Computed values

Within r2SCAN, K2ZrWO6 in Fm-3m is found to have a D_calc of 5.70 g/cm^3, an E_hull (compound itself excluded from the hull) of 18 meV per atom and an atomization energy per atom of 6.01 eV/atom.
Within r2SCAN+rVV10, RbZn2Bi2 in I4/mmm is found to have a net magnetic moment μ of 0.00 μ_B/atom.
Within HSE06, SrZnSn2O6 in R3 is found to have an E_f of -1.92 eV/atom.
AgMgF5 in C2/c was studied in an independent-particle absorption spectrum (r2SCAN, shifted to HSE06's gap), where its refractive-index anisotropy at 589 nm equals 0.484, its n(589 nm) equals 1.80 and its calculated absorption onset relative to the band gap equals 0.10 eV.
Within r2SCAN+D3, BiTaO4 in C2/c is found to have a total hyperbolic bandwidth of 525 1/cm and a lowest optical phonon frequency of 29 1/cm.
Within r2SCAN, NaCd4As3 in R-3m is found to have a net magnetic moment μ of 0.00 μ_B/atom.
Within r2SCAN+rVV10, Mg2Zn2TeSe3 in Amm2 is found to have a net magnetic moment μ of 0.00 μ_B/atom.
Within r2SCAN, Lu2O2Te in I4/mmm (remark: without LO-TO splitting) is found to have a highest phonon wavenumber at q = 0 (without LO–TO splitting) of 548 1/cm.
Re2N in P63/mmc was studied in r2SCAN, where its D_calc equals 18.74 g/cm^3, its E_hull (compound itself excluded from the hull) equals 41 meV per atom, its atomization energy per atom equals 6.68 eV/atom and its total density of states (TDOS) at EF equals 0.33 per eV per atom.
Within r2SCAN+rVV10, from the optical spectrum, SrZnSb2 in I4/mmm is found to have a free-carrier plasma energy of 3.70 eV.
Zr5Te4 in I4/m was studied in r2SCAN+rVV10, for the best-conducting or the mean polarisation (remark: above a zero of ε1 at 1.29 eV that is too damped to count), where its energy of the first plasmon for the polarisation of highest conductivity or averaged over polarisations equals 18.33 eV.
LiBiSe2 in Fd-3m was studied in r2SCAN, of the electrons alone, at long wavelengths, where its birefringence equals 0.000 and its refractive index equals 3.257.